Q: What does r2SCAN+rVV10 give for 3-hexyne adsorbed on hydroxylated m-ZrO₂(1̄11) with 4.5 bridging OH/nm² (1.33 nm² surface unit cell)?
A: The shortest H–Zr distance between the molecule and the surface (H in the molecule, Zr in the surface) is 2.79 angstrom and the net molecular charge in the adsorbed state (Bader partitioning) is 0.01 e.

Q: What does RPBE//PBE0-D3(BJ) give for the gas-phase reaction HCOOH → COOH + H (remark: not checked against measurements)?
A: The Δ_rH(298 K) is 379.9 kJ/mol.